r2SCAN+rVV10 gives Na$_3$Cr$_2$ZrTe$_6$ in C2/m, #12 a mean Bader charge (Na) of 0.84 e, a mean Bader charge (Cr) of 1.03 e, a mean Bader charge (Zr) of 1.84 e and a mean Bader charge (Te) of -1.07 e.
r2SCAN+U predicts that Sr$_2$Mn$_2$SnO$_8$ in C2/m, #12 has a mean Bader charge (Sr) of 1.64 e, a mean Bader charge (Mn) of 1.99 e, a mean Bader charge (Sn) of 2.52 e and a mean Bader charge (O) of -1.22 e.
r²SCAN gives Rb$_3$Er(PO$_4$)$_2$ in P-3m1, #164 a mean Bader charge (Rb) of 0.88 e, a mean Bader charge (Er) of 2.31 e, a mean Bader charge (P) of 3.86 e and a mean Bader charge (O) of -1.58 e.
r²SCAN gives Au$_2$AlSn in R-3m, #166 a mean Bader charge (Au) of -1.19 e, a mean Bader charge (Al) of 1.96 e and a mean Bader charge (Sn) of 0.42 e.